According to r2SCAN+U, Cu7Lu24O48W (P1) has a largest site-resolved magnetic moment of 0.66 Bohr magnetons, a net magnetization of 0.01 T and a magnetic energy difference ΔE = E_other − E_FM (lowest-energy other order) of 4 meV per magnetic atom. At the r2SCAN+U level, BiCo8O4(PO4)3F4 (P1) shows a largest site-resolved magnetic moment of 2.62 Bohr magnetons, a net magnetization of 0.00 T and a magnetic energy difference ΔE = E_other − E_FM (lowest-energy other order) of -11 meV per magnetic atom. According to HSE06 hybrid DFT, Cd15NiO16 (Im-3m) (remark: the magnetic order is undecided) has a largest site-resolved magnetic moment of 1.74 Bohr magnetons, a net magnetization of 0.06 T and a magnetic energy difference ΔE = E_other − E_FM (lowest-energy other order) of 0.0 meV per magnetic atom. At the r2SCAN meta-GGA level, RuO2 (P42/mnm) shows a largest site-resolved magnetic moment of 0.75 Bohr magnetons, a net magnetization of 0.00 T, an absolute DOS spin polarization at E_F of 0.00 % and a magnetic energy difference ΔE = E_other − E_FM (lowest-energy other order) of -30.5 meV per magnetic atom.